Simulation summary

Experimentally, unstrained MnCo2Ge (L21, Fm-3m) has an ordered moment of 3.6 μB (for Mn). Heusler MnCo$_{2}$Ge ((001) biaxial strain, ε = -0.8%) was studied in r2SCAN meta-GGA, where its density of states within about 0.2 eV of the Fermi level equals 0.316 states/eV per atom, its mean Fermi velocity equals 5.401 10⁵ m/s, its spin polarisation near the Fermi level equals 79.43 %, its largest spin moment on one atom equals 3.243 μB, its energy relative to the unstrained cell equals 1.431 meV/atom and its mean in-plane stress, positive in tension equals -2.384 GPa. Within r2SCAN meta-GGA, Nb3Mo3GaGe (space group R3) is found to have a formation energy of -0.3 eV/atom. Ca$_{3}$In$_{3}$Sn$_{2}$VO$_{14}$ (space group P321) was studied in DFT (PBEsol) (remark: doubtful: two programs disagree under PBEsol), where its refractive index at 589 nm equals 2.411. Ti$_{4}$CoCu$_{8}$Al$_{3}$ (space group P4/mmm) ((001) biaxial strain, ε = +1.6%) was studied in PET-OMat-S (machine-learned potential), where its volume equals 14 Å³/atom. Within DFT (PBEsol), Mn3Ni (space group I4/mmm) (at 2 GPa) (remark: doubtful) is found to have a density of 8.871 g/cm³, a mean distance to the nearest neighbour of 2.448 Å and a mean distance from the Mn site to its first shell of neighbours of 2.562 Å. Ni$_{2}$Pd$_{4}$Cu$_{3}$In$_{3}$ (space group P3m1) was studied in SevenNet-l3i5 (machine-learned potential), where its elastic constant C11 equals 170.2 GPa, its elastic constant C12 equals 119.0 GPa, its elastic constant C13 equals 93.97 GPa, its elastic constant C33 equals 214.8 GPa and its elastic constant C44 equals 7.22 GPa. Within DFT-LDA, HfWV$_{2}$Si$_{4}$ (space group Pmm2) (remark: doubtful: it includes the strain energy of another functional's geometry) is found to have a formation energy of -0.3 eV/atom. Within r2SCAN+rVV10, MoTiSe$_{3}$Te (space group Cm) is found to have a volume of 23 Å³/atom. Within r2SCAN+rVV10, InGa$_{3}$P$_{4}$ (space group P3m1) is found to have a volume of 21 Å³/atom. Within DFT (PBEsol), CrTaN$_{2}$ (space group Cm) is found to have a mean distance from the Ta site to its 6 nearest neighbours of 2.183 Å. PbZnSSe (space group R3m) (at 2 GPa) was studied in rev-vdW-DF2 (remark: doubtful: the gap is so narrow that the bands may be inverted), where its hole mass (harmonic mean over directions) equals 0.406 m_e. In$_{2}$AlP$_{3}$ (space group Cm) was studied in DFT-LDA, where its hole mass (harmonic mean over directions) equals 0.248 m_e.